- hydroxylated wurtzite ZnO(0001), with 5.6 bridging OH per nm², surface Zn atom (bonded to 4 O; 1.3 Å below the adsorbate-free surface's top heavy atom; one of 3 alike) beside intact adsorbed SiHCl3, coverage 0.92 per nm²: r2SCAN+rVV10 (remark: the slab has an unscreened polarization field; at best metastable, as a reacted form is lower; a bond of the surface opens) shortest Zn–O bond length 1.96 Å, distance from Zn to its farthest bonded O neighbor 2.11 Å